DFT results

SevenNet-l3i5 (machine-learned potential) run on Cu2AgAl3S6 in C2 finished: E_f = -0.8 eV per atom
r2SCAN+rVV10 run on Sb4AlP4As in I-4m2, #119 finished: E_f = 0.2 eV per atom
LDA run on Ni2AuGa intermetallic in Cmmm, #65 finished: E_f = -0.2 eV per atom
HSE06 run on GeSb2Se2Te2 in R-3m, #166 finished: E_f = 0.0 eV per atom
MS2 run on KSnAs in R3m finished: E_f = -0.4 eV per atom
HSE06 run on SrCa3O8 in P2 finished: E_f = -2.0 eV per atom
r2SCAN+D3(BJ)-ATM run on SrCa3Te2S2 in Cmmm, #65 finished: E_f = -2.2 eV per atom
TM run on KTlInTaSe4 in I222, #23 finished: E_f = -0.7 eV per atom